Simulation summary

Q: What does PBE+D3(BJ) give for Cu2In2SSe3 [C2] (remark: doubtful: it includes the strain energy of another functional's geometry)?
A: The formation energy from the elements is -0.4 eV atom⁻¹.

Task: estimate the GGA-PBEsol result for AgCuGa2Se4 [I-4] (at 1.5 GPa).
Answer: ΔV/V$_0$ -2.113 %

Task: estimate the optB88-vdW result for orthorhombic Y$_2$GaAlN$_4$ [No. 25] (remark: doubtful: it includes the strain energy of another functional's geometry).
Answer: formation energy from the elements -1.3 eV atom⁻¹

Task: estimate the GGA-PBEsol result for cubic BaCaHf$_2$O$_6$ [No. 225].
Answer: Hill shear modulus 105.9 GPa, isotropic Young's modulus in the Voigt–Reuss–Hill (VRH) scheme 264.7 GPa, elastic stiffness constant C$_{11}$ 367.9 GPa, elastic stiffness constant C$_{12}$ 81.08 GPa and elastic stiffness constant C$_{44}$ 86.26 GPa

Task: estimate the rigid-ion Morse (force field) result for monoclinic zirconium dioxide [No. 14] (+1% uniaxial strain along [010]).
Answer: elastic strain energy 1.139 meV atom⁻¹ and tension-positive uniaxial stress 3.181 GPa

Task: estimate the GGA-PBE result for tetragonal perovskite strontium stannate.
Answer: lowest zone-centre optic mode frequency (negative when imaginary) -89.92 cm⁻¹

Task: estimate the HSE06 result for Ca3P2 [P-3m1].
Answer: calculated VBM–CBM gap 2.1 eV

Task: estimate the HSE06@PBE result for rhombohedral Cs$_2$FCl [No. 166].
Answer: calculated VBM–CBM gap 6.3 eV

Task: estimate the r2SCAN0 result for cubic PTO [No. 221].
Answer: calculated direct band gap 3.807 eV

Q: What does PET-OMAD-S+D3(BJ) (machine-learned potential) give for hexagonal AlBNP [No. 187]?
A: The mean atomic volume is 14 Å3/atom.

Q: What does MACE-MPA-0 (machine-learned potential) give for Bi5Sb3 [R3m]?
A: The lowest zone-centre optic mode frequency (negative when imaginary) is 24.44 cm⁻¹.

Task: estimate the GGA-PBE result for Mg2CdZnO4 [Pm].
Answer: calculated direct band gap 1.141 eV